DFT results

| Formula | Functional | Remark | Transition-state energy relative to the separately adsorbed reactants [eV] |
|---|---|---|---|
| Ti(C5H5)Cl3(ad) + AlCl₂(ad) → Ti(C5H5)Cl2(ad) + AlCl₃(ad) on γ-TiAl(110) (Al-terminated) | rev-vdW-DF2 | this method missed its lab check; the program warned about an electronic state; the saddle is only one stage's, and another may be higher; a lower minimum lies just before the saddle; DFT didn't follow the whole path | 0.13 |
| the reaction cyclo[C(CHC)CH(O)CHCCHCH]* + O* → cyclo[C(CHC)CH(O)CHCCCH]* + OH* on Ru(10-11) | r²SCAN+rVV10//rev-vdW-DF2 | the same calculation in rev-vdW-DF2 missed its lab check | 1.98 |
| step in which adsorbed MoO(OH)I₂ and adsorbed H react to give adsorbed MoOI₂ and adsorbed H₂O on Mo(111) | RPBE//rev-vdW-DF2 | the barrier may be far too high, as the path may not begin at the reactant's lowest pose; probably too high; only an estimate, as no saddle converged | 2.53 |
| step in which adsorbed CH₃CH(CH₃)NC(CH₃)N and adsorbed O react to give adsorbed CH₃C(CH₃)NC(CH₃)N and adsorbed OH on Cu(111) | rev-vdW-DF2 | this method missed its lab check | 0.92 |
| reaction SiF* + H* → HF* + Si* on Rh(211) | r²SCAN+rVV10//rev-vdW-DF2 | the same calculation in rev-vdW-DF2 missed its lab check; the slab's lower magnetic state isn't used | 2.13 |
| the reaction Al(CH3CH(CH2)CH3)3Cl* + Ti(N(CH3)2)2Cl* → Ti(CH3CH(CH2)CH3)(N(CH3)2)2Cl* + Al(CH3CH(CH2)CH3)2Cl* on Al-terminated Al3Ti(110) | optB88-vdW//rev-vdW-DF2 | the same calculation in rev-vdW-DF2 missed its lab check; only an estimate, as no saddle converged | 1.48 |
| surface reaction Ni(CH₃)Cl* + H* ⟶ NiCl* + CH₄* on the Al/Ni-terminated NiAl(110) slab | optB88-vdW//rev-vdW-DF2 | the same calculation in rev-vdW-DF2 missed its lab check; the saddle is only one stage's, and another may be higher; DFT didn't follow the whole path | 0.40 |
| reaction HI* + O* → OH* + I* on Co/Si-terminated CoSi(100) | optB88-vdW//rev-vdW-DF2 | the same calculation in rev-vdW-DF2 missed its lab check | 0.25 |